Calculated properties

Within r²SCAN-D4//PBE0-D3(BJ), the gas-phase reaction PI3 + NH3 → PI2(NH2) + HI (remark: not checked against measurements) is found to have an enthalpy of reaction at 298 K of 19.2 kJ/mol.
Within BEEF-vdW on rev-vdW-DF2 geometries, an ordered monolayer of the phosphonic acid C10H6F17O3P (R-PO(OH)2 → RPO3* + H2, R = 1H,1H,2H,2H-perfluorodecyl) on bare Cu(111) surface (3.64 molecules/nm², 2 per cell) (remark: not checked against measurements) is found to have a monolayer formation energy per molecule from the uncoated substrate and the vapor (negative values favorable) of -1.08 eV and a work function of the bare surface of 4.97 eV.
Within LC-ωPBE-D3(BJ)/SMD//B3LYP-D4, the aqueous cleavage of the Si-C bond of Si(OH)F2-CH3 (a cluster model of a low-k organosilicate) by HF2⁻ (3 further explicit waters, etchant at 1 mol/L, associative path) (remark: this method missed its lab check; the change with temperature is unreliable; B3LYP-D4 and ωB97M-V disagree, so the saddle may be misplaced) is found to have a log10 of the reaction rate per bond in 1/s from the Eyring equation at 80 °C with 1 M etchant of -8.3.
Within r²SCAN+rVV10, oxygen-deficient tetragonal ZrO₂ (P42/nmc), 3.12% of O sites vacant with no charge compensation (Zr₃₂O₆₂ supercell in its lowest-energy orientation, clamped to the +2% biaxially strained (001) plane of the polar phase) (remark: the cell is held, and may deform if free; the atoms moved further after the cell was relaxed, which leaves some stress) is found to have an average Born effective charge of Zr of 5.28 e and an average Born effective charge of O of -2.72 e.